Compound  Symmetry  System  Theory  Formation energy per atom [eV per atom]  observed
Mn7 O16 Si1  Cmmm  -  r2SCAN+U  -1.97  -
Ag2SiO3(O2)  P21  -  r2SCAN meta-GGA  -1.16  -
Cu1 La2 N4 Si1  I-4  -  r2SCAN meta-GGA  -0.94  -
Ga2 S5 Ti1  P-1  -  r2SCAN+rVV10  -1.02  -
Ag2 Se1  C2/m  spin polarisation off  HSE06 hybrid DFT  -0.18  Ag2 Se1 (P212121): formation enthalpy = -37.67 kJ/mol
Al1 B1 N2  Pmc21  -  r2SCAN meta-GGA  -1.42  -
Fe1 Mn1 Ru2  Pmm2  -  r2SCAN meta-GGA  -0.03  -
Al1 Ge1 Se1  P2/m  -  r2SCAN+rVV10  -0.55  -
I-Cu2WSe4  -  -  r2SCAN+rVV10  -0.36  -
Cs3 In1 Mg1 Sn3  Pnma  -  r2SCAN meta-GGA  -0.32  -
K2MnCl6  Fm-3m  -  HSE06 hybrid DFT  -1.50  -
Mn1 N2 Sr1  P21/c  -  r2SCAN meta-GGA  -0.81  -